crystal  symmetry  system  theory  remark  result
monoclinic TaNbMoAl₉  No. 8  -  GGA-PBEsol  -  density of states N(E) averaged over approximately EF ± 0.4 eV 0.272 states/eV per atom; spin polarization near EF 10.20 %; maximum local spin moment 0.330 Bohr magnetons
Sr2NiCuAs2  P-6m2  neutral C interstitial, 24-atom cell  GGA-PBEsol  doubtful  density of states N(E) averaged over approximately EF ± 0.4 eV 0.359 states/eV per atom
tetragonal TiTa₂Fe₃  No. 123  Mn replacing Fe (Mn_Fe) (14-fold site), 1 in 12  r²SCAN  doubtful  density of states N(E) averaged over approximately EF ± 0.4 eV 0.638 states/eV per atom; spin polarization near EF 42.77 %; total spin magnetic moment of the cell 7.054 Bohr magnetons; maximum local spin moment 1.499 Bohr magnetons
VRh3  P63/mmc  neutral N interstitial, 24-atom cell  HSE06  -  density of states N(E) averaged over approximately EF ± 0.4 eV 0.523 states/eV per atom
monoclinic MgPd₇Sb₂As₂  No. 12  -  GGA-PBEsol  -  density of states N(E) averaged over approximately EF ± 0.4 eV 0.447 states/eV per atom
tetragonal La₂AgZn₃Ga₄  No. 115  neutral vacant Zn site (Va_Zn) (5-fold site), 30-atom cell  HSE06  -  density of states N(E) averaged over approximately EF ± 0.4 eV 0.359 states/eV per atom
rhombohedral GeSi₃C  No. 166  neutral C-on-Ge antisite defect (C_Ge), 40-atom cell  r²SCAN  -  density of states N(E) averaged over approximately EF ± 0.4 eV 0.089 states/eV per atom
La2Ru3Ni  R-3m  neutral Ni vacancy, 24-atom cell  OFR2  -  density of states N(E) averaged over approximately EF ± 0.4 eV 0.934 states/eV per atom
hexagonal Ta₉Co₂S₆  No. 189  -  HSE06  -  density of states N(E) averaged over approximately EF ± 0.4 eV 0.370 states/eV per atom
tetragonal W₂MoAl  No. 131  Cd replacing Al (Cd_Al), 1 in 8  r²SCAN  -  density of states N(E) averaged over approximately EF ± 0.4 eV 0.375 states/eV per atom
orthorhombic ZrTiPt₂Si₂  No. 26  -  rev-vdW-DF2  -  density of states N(E) averaged over approximately EF ± 0.4 eV 0.378 states/eV per atom
cubic MgPt₆Pd  No. 225  neutral interstitial H (Hᵢ), 32-atom cell  HSE06  -  density of states N(E) averaged over approximately EF ± 0.4 eV 0.698 states/eV per atom